Computed values

[r2SCAN+rVV10] La-Mg-Ni-Ga compound LaMgNi2Ga2 (space group P-3m1, trigonal), under 3 GPa pressure: mean density of states in a window of roughly ±0.2 eV centred on EF = 0.551 states/eV per atom
[LDA] C4PbSi4Sn (space group P3m1, trigonal): volume per atom = 14.0 Å³/atom
[PBEsol] As3BaMg2PSr3 (space group Cm, monoclinic): volume per atom = 28.5 Å³/atom
[PBEsol] AsSi2Ti6 (space group P-62m, hexagonal): elastic constant C33 = 207.2 GPa, elastic constant C44 = 97.75 GPa, VRH Poisson's ratio = 0.265, polycrystalline longitudinal sound velocity = 7.250 km/s, aggregate shear-wave velocity VS = 4.097 km/s, Debye temperature from elastic constants = 545.4 K
[rev-vdW-DF2] MgYIr2Ga2 (space group P-3m1): mean density of states in a window of roughly ±0.2 eV centred on EF = 0.361 states/eV per atom
[r2SCAN] Cd2MgSe2Te (space group Imm2, orthorhombic), with the lattice vectors of MgZn2Se2Te: calculated lowest direct bandgap = 1.923 eV
[r2SCAN] C4GeSi3Zr2 (space group R3m, rhombohedral), under 6 GPa pressure (remark: without LO-TO splitting): highest-frequency Γ mode without LO–TO splitting = 843 1/cm
[TPSS] Sr-Ca-Rh-Mg compound Sr3CaRh6Mg2 (space group R3m, rhombohedral) (remark: doubtful: the average over energy may be far from the value at the Fermi level itself, and can even change the other way): mean density of states in a window of roughly ±0.4 eV centred on EF = 0.918 states/eV per atom
[PBEsol] Ge5N8Si (space group R-3m, rhombohedral): calculated energy gap = 2.13 eV
[vdW-DF2] YPtAs (space group P-6m2): volume per atom = 22.3 Å³/atom
[HSE06] Fe-Pt-Pd compound Fe2PtPd (space group P4/mmm, tetragonal), (001) in-plane biaxial strain of +2.4%, no out-of-plane cell relaxation: mean density of states in a window of roughly ±0.2 eV centred on EF = 0.374 states/eV per atom, spin polarisation near the Fermi level = -58.38 %, largest single-site spin moment (m_max) = 3.560 μ_B, strain energy = 10.95 meV per atom, average in-plane stress (tensile positive) = 5.526 GPa
[PET-MAD-S 1.6 (machine-learned potential)] PtPd3 (space group Cmmm): volume per atom = 15.0 Å³/atom
[r2SCAN] barium gallium tantalum oxide Ba2GaTaO6 (space group Fm-3m, cubic): crystal density = 7.876 g/cm3, ⟨dNN⟩ = 2.173 angstrom, unit-cell parameter a = 8.062 angstrom, mean distance d_avg of the 6 nearest atoms from the Ga site = 2.031 angstrom
[r2SCAN] barium titanium nitride BaTiN2 (space group I-42d, tetragonal), under 5 GPa pressure (remark: without LO-TO splitting): highest-frequency Γ mode without LO–TO splitting = 880 1/cm
[revPBE0] lead tin sulfide PbSnS2 (space group R3m, rhombohedral): calculated lowest direct bandgap = 2.336 eV
[r2SCAN+rVV10] BaPtNiAs2 (space group I-4m2): E_form = -0.74 eV atom⁻¹